ordered Ta0.5Nb0.5N(100) [Imm2], film 5.9 angstroms in thickness by PBEsol => average distance from each atom to its closest neighbor 2.099 Å, film thickness measured between the outermost atomic centers 4.223 Å, shortest nearest-neighbor distance 2.037 Å
theta-Al2O3 [C2/m], (100) surface, 5.8 Å film by PBE => average distance from each atom to its closest neighbor 1.799 Å, film thickness measured between the outermost atomic centers 3.926 Å, shortest nearest-neighbor distance 1.781 Å
WAl12(001) [Im-3], film 7.5 angstroms in thickness by PBEsol => average distance from each atom to its closest neighbor 2.677 Å, film thickness measured between the outermost atomic centers 6.293 Å, shortest nearest-neighbor distance 2.648 Å
cadmium chloride [R-3m], freestanding sheet, 4 monolayers by r²SCAN+D3(BJ) => average distance from each atom to its closest neighbor 2.643 Å, separation of the outermost nuclei along the surface normal 20.50 Å, average layer spacing d_avg 5.870 Å
Ti2GaAs3 [P-6m2], (11-20) surface, 5.4 Å film by PBE => average distance from each atom to its closest neighbor 2.511 Å, film thickness measured between the outermost atomic centers 4.245 Å, shortest nearest-neighbor distance 2.451 Å
thenardite (sodium sulfate), (010) slab, film 7.1 angstroms in thickness by LDA => average distance from each atom to its closest neighbor 1.697 Å, film thickness measured between the outermost atomic centers 6.499 Å, shortest nearest-neighbor distance 1.466 Å
Mg3STe2(11-20) [P3m1], film 10.9 angstroms in thickness by PBEsol => average distance from each atom to its closest neighbor 2.578 Å, film thickness measured between the outermost atomic centers 9.555 Å, shortest nearest-neighbor distance 2.361 Å
Ga2InAsSb2(11-20) [P3m1], film 8.6 angstroms in thickness by PBEsol => average distance from each atom to its closest neighbor 2.585 Å, film thickness measured between the outermost atomic centers 7.682 Å, shortest nearest-neighbor distance 2.451 Å